Task: estimate the r²SCAN result for Ca3ZnO [Pm-3m, cubic].
Answer: inverse absorption coefficient α⁻¹ at 30.4 nm from time-dependent density functional theory 16.8 nm, inverse absorption coefficient α⁻¹ at 58.4 nm from time-dependent density functional theory 47.9 nm, R(30.4 nm) from TDDFT 1.79 % and R(58.4 nm) from TDDFT 0.30 %

Q: What does r²SCAN give for Ca3Al2P4 [C2/c, monoclinic]?
A: The inverse absorption coefficient α⁻¹ at 30.4 nm from time-dependent density functional theory is 31.2 nm, the inverse absorption coefficient α⁻¹ at 58.4 nm from time-dependent density functional theory is 61.6 nm, the R(30.4 nm) from TDDFT is 0.88 % and the R(58.4 nm) from TDDFT is 1.7 %.

Task: estimate the r²SCAN result for InCr4Se8 [F-43m].
Answer: inverse absorption coefficient α⁻¹ at 30.4 nm from time-dependent density functional theory 104.6 nm, inverse absorption coefficient α⁻¹ at 58.4 nm from time-dependent density functional theory 16.8 nm, R(30.4 nm) from TDDFT 0.10 % and R(58.4 nm) from TDDFT 7.8 %

Q: What does r²SCAN give for tetragonal SiS2?
A: The inverse absorption coefficient α⁻¹ at 30.4 nm from time-dependent density functional theory is 320.3 nm, the inverse absorption coefficient α⁻¹ at 58.4 nm from time-dependent density functional theory is 17.7 nm, the R(30.4 nm) from TDDFT is 0.25 % and the R(58.4 nm) from TDDFT is 12.5 %.